[PBEsol ΔSCF on r2SCAN geometries] baddeleyite-type HfO2, ruthenium interstitial, charge 0, atom: Hf with 7 O at 2.13 to 2.26 Å and 1 Ru at 2.46 Å, 2.5 Å from the defect (remark: such values missed their lab check, which had only other elements; the frozen core may make Hf's shifts 10 to 20% too large; less sure, as charge may have moved towards the hole): binding-energy shift of the Hf 4f photoemission peak from its position in the defect-free material = -0.62 eV